DFT results

## MnFeNi2 [P4mm]
PET-OMat-S (machine-learned potential) results
remark: without LO-TO splitting
highest optical phonon frequency at Γ: 273 cm⁻¹

## ScHgGaO4 [R3m]
PBE results
effective mass of electrons: 0.32 m₀